A (110) slab of Rh₃Ni (Pmmm, orthorhombic) (4.3 Å thick layer) was studied in r2SCAN meta-GGA (remark: doubtful), where its magnetic moment equals 1.06 μ_B/atom.
Within r2SCAN+rVV10, the (100) surface of Zr3Fe (Cmcm) (4.9 Å film) is found to have a magnetic moment of 0.21 μ_B/atom.
Within HSE06+D3(BJ), Nb₃VTe₈ (R3̄m, rhombohedral) (remark: not the ground state) is found to have a magnetic moment of 0.24 μ_B/atom.
A (110) slab of Pt₄Ni (I4/m, tetragonal) (8.6 Å thick layer) was studied in r2SCAN meta-GGA, where its magnetic moment equals 0.45 μ_B/atom.
A (010) slab of HfTi₂VO₈ (Immm, orthorhombic) (9.8 Å thick layer) was studied in GGA-PBEsol, where its magnetic moment equals 0.08 μ_B/atom.
The (001) surface of Ca2RhF8 (C2/m) (4.2 Å film) was studied in GGA-PBEsol, where its magnetic moment equals 0.09 μ_B/atom.
Sr3HfRu2O9 (P-3m1) was studied in GGA-PBEsol, where its magnetic moment equals 0.26 μ_B/atom.
CrZrTaC₃ (Imm2, orthorhombic) was studied in HSEsol, where its magnetic moment equals 0.46 μ_B/atom.
Within r2SCAN meta-GGA, the (010) surface of CoIn2 (Fddd) (9.4 Å film) is found to have a magnetic moment of 0.42 μ_B/atom.
Within HSE06 hybrid DFT, KLi₂NiO₂ (I4/mmm, tetragonal) is found to have a magnetic moment of 0.17 μ_B/atom.
A (112̄0) slab of BaIrRhCu (R3m, rhombohedral) (8.7 Å thick layer) was studied in GGA-PBEsol, where its magnetic moment equals 0.00 μ_B/atom.
Within HSE06 hybrid DFT, a (100) film of TiPt₈ (approximately 8 Å thick, with Ni on the outermost Pt sites) is found to have a magnetic moment of 0.31 μ_B/atom.